DFT results

When AsLi$_{2}$Rb [Fm-3m] is calculated with SevenNet-l3i5 (machine-learned potential), the ΔE$_{f}$ is -0.38 eV/atom.

We ran PBEsol on Hg$_{4}$Pb$_{3}$S$_{4}$Sn [P3m1] and found that its ΔE$_{f}$ is -0.25 eV/atom.

When La$_{2}$SnZn$_{2}$ [Immm] is calculated with optB88-vdW (remark: doubtful: it includes the strain energy of another functional's geometry), the ΔE$_{f}$ is -0.50 eV/atom.

When Ag$_{2}$IrY$_{3}$ [P-3m1] is calculated with r2SCAN, the ΔE$_{f}$ is -0.56 eV/atom.